Computed values

Cu2Ir (space group Cmcm) | DFT (PBEsol) | lowest optical phonon at the zone centre (negative if imaginary): 103.8 cm⁻¹ | electron-phonon coupling constant λ: 0.227 | electrons' mean free path at 300 K: 6.954 nm
CaGd2InS (space group P4/mmm) | HSE06 hybrid DFT (remark: not the ground state) | lowest optical phonon at the zone centre (negative if imaginary): 41.50 cm⁻¹
cubic C4Nb3Zr (space group Pm-3m) | DFT-LDA | lowest optical phonon at the zone centre (negative if imaginary): 211.4 cm⁻¹
tetragonal FLaO (space group P4/nmm), fixed PrOF cell | DFT (PBEsol) | lowest optical phonon at the zone centre (negative if imaginary): 110.6 cm⁻¹
cubic Br3SbSr3 (space group Pm-3m) | PET-MAD-S 1.6 (machine-learned potential) | lowest optical phonon at the zone centre (negative if imaginary): 44.39 cm⁻¹
tetragonal AuTa (space group P4/mmm) | SevenNet-l3i5 (machine-learned potential) | lowest optical phonon at the zone centre (negative if imaginary): 99.31 cm⁻¹
tetragonal CsMnO4Rb2 (space group I-4) | HSE06 hybrid DFT | lowest optical phonon at the zone centre (negative if imaginary): 11.24 cm⁻¹
trigonal F6HgLiRb (space group P312) | HSE06 hybrid DFT | lowest optical phonon at the zone centre (negative if imaginary): -724.8 cm⁻¹
monoclinic Al4O7Sr (space group C2/c), +2% [010] uniaxial strain, lateral dimensions fixed | r2SCAN meta-GGA | lowest optical phonon at the zone centre (negative if imaginary): 100.5 cm⁻¹ | mean electronic relative permittivity: 2.652 | long-wavelength refractive index (mean over directions): 1.629; vs measured: unstrained Al4O7Sr (C2/c): refractive index = 1.64 (at 589 nm, greatest principal value)
trigonal S3SeTe4Zn8 (space group P3m1) | DFT (PBEsol) | lowest optical phonon at the zone centre (negative if imaginary): 22.96 cm⁻¹ | mean lattice thermal conductivity at 300 K: 7.562 W/(m K) | lattice thermal conductivity across the c axis at 300 K: 8.043 W/(m K) | lattice thermal conductivity along the c axis at 300 K: 6.598 W/(m K) | mean lattice thermal conductivity at 300 K with a single isotope of each element: 7.824 W/(m K)
K3F2Cl (space group P-3m1) | DFT (PBEsol) | lowest optical phonon at the zone centre (negative if imaginary): 82.36 cm⁻¹ | mean electronic relative permittivity: 2.203 | long-wavelength refractive index (mean over directions): 1.484 | birefringence (extraordinary less ordinary index): -0.005
tetragonal CuGeHf2 (space group P4/mmm) | N12 | lowest optical phonon at the zone centre (negative if imaginary): 70.06 cm⁻¹